{"formula": "rhodium adatom on a (101)-oriented, Rh/Si-terminated surface of MnP-structure RhSi", "case": "lowest-energy displacement pattern found for the top atoms in the termination's own unit cell", "xc": "RPBE", "remark": "the same calculation in r2SCAN missed its lab check on pure metals' adatoms", "migration barrier along [010] [eV]": 1.25, "sum of formation and migration energies for diffusion along [010], stoichiometric composition at 300 °C [eV]": 2.23, "diffusion barrier E_m perpendicular to [010] [eV]": 1.40, "Arrhenius activation energy for diffusion (formation + migration) at right angles to [010], stoichiometric material at 300 °C [eV]": 2.39}
{"formula": "formation of MoO(NH2)Cl2* and HCl* from MoO(NH2)Cl3* and H* on the (001) facet of β-Mo2N terminated by both molybdenum and nitrogen", "xc": "optB88-vdW//rev-vdW-DF2", "remark": "the same calculation in rev-vdW-DF2 missed its lab check; close to its periodic image, so may depend on the cell's size; probably too high; only an estimate, as no saddle converged", "ΔE‡ from the separately adsorbed reactants [eV]": 1.31}
{"formula": "zinc-blende SiGe", "sg": "F-43m", "case": "vacancy of Si, an ordered alloy, charge +1, spin 1/2, about C3v symmetry, nucleus: Ge with 3 Si at 2.40 to 2.42 Å, 3.78 Å from the atom with the most spin, mean of 3 alike", "xc": "DD-PBE0 on HSE06 geometries", "remark": "sensitive to the k-mesh; rough, as it's sensitive to the k-mesh; the isotropic part lacks core polarization", "isotropic ⁷³Ge hyperfine constant [MHz]": -19.6, "uniaxial part (A∥ − A_iso)/2 of the Ge-73 hyperfine tensor [MHz]": -1.86}
{"formula": "wurtzite-structure GaN with 8.33% of its cation sites occupied by Gd", "case": "(0001) layer biaxially strained by +3%, one Ga44Gd4N48 quasirandom cell, no configurational averaging", "xc": "r2SCAN", "remark": "not checked against measurements", "electromechanical coupling factor kt² [%]": 5.8}
{"formula": "clean Cu(111) surface", "case": "tetrakis(ethylmethylamido)hafnium adsorbed on a full inhibitor layer of acetic acid (bound by AcOH → C2H3O2* + ½ H2; 6.7 per nm²), simulation cell cross-section 1.48 nm²", "xc": "transition-state theory on optB88-vdW//r2SCAN+rVV10", "remark": "not checked against measurements; with estimated vibrations", "log10(k_des/s⁻¹) for molecular desorption at 150 °C": 12.1}
{"formula": "fourth transition state in the aqueous cleavage of the Si-O bond of SiF3-OSi(OH)3 (a cluster model of SiO2) by water (helped by NH3)", "case": "3 further explicit waters, etchant at 1 mol/L, associative path; at this point: 3 H transfers", "xc": "ωB97M-V/SMD//B3LYP-D4", "Wiberg bond index of the Si–O bond to the leaving group": 0.47, "q_IAO(central Si) [e]": 1.92, "leaving O atom charge (IAO) [e]": -1.00}
{"formula": "SiF3(ads) → SiF2(ads) + F(ads) on the Ru(0001) surface", "xc": "rev-vdW-DF2", "remark": "this method missed its lab check", "activation energy from the adsorbed reactant [eV]": 1.09}
{"formula": "diamond (carbon)", "case": "substitutional vanadium, using elemental reference phases for the atomic chemical potentials", "xc": "HSE06", "remark": "a hybrid suits this metal reservoir poorly; not checked against measurements", "formation energy for E_F in the middle of the band gap [eV]": 8.18, "defect charge state q (E_F at midgap) [e]": 0.00, "formation energy E_f of the defect with charge +1 for a Fermi level at the top of the valence band [eV]": 6.87, "formation energy E_f of the defect with charge 0 for a Fermi level at the top of the valence band [eV]": 8.18, "formation energy E_f of the defect with charge -1 for a Fermi level at the top of the valence band [eV]": 11.18}